Task: estimate the mBJ result for ScAlO3 (scandium orthoaluminate) in Cm (remark: doubtful).
Answer: effective mass of electrons 4.04 m0